Calculated properties

[r²SCAN+rVV10 shifted to the HSE06 gap] C₉H₁₄CuF₃O₃S in No. 2: n(0) = 1.59, electronic dielectric constant = 2.54, real refractive index (589 nm) = 1.61, long-wavelength birefringence = 0.054, Δn(589 nm) = 0.062, Abbe number Vd = 52
[r²SCAN+U shifted to the HSE06 gap] Ni2FeNbO6 in R3: n(0) = 2.27, electronic dielectric constant = 5.14, real refractive index (589 nm) = 2.36, long-wavelength birefringence = 0.074, Δn(589 nm) = 0.082, Abbe number Vd = 17